| Compound | Case | Theory | Remark | Resonant frequency of phonon–defect scattering [THz] |
|---|---|---|---|---|
| 4H-SiC | point defect Nb_C, 4H, C k site, +1 charge state, off-center Nb | PBEsol (partly with r²SCAN force constants) + T-matrix | not checked against measurements; the defect's scattering is probably a little low; a weak resonance can come from the cell's size; from a small supercell, whose images affect the defect strongly | 3.8 |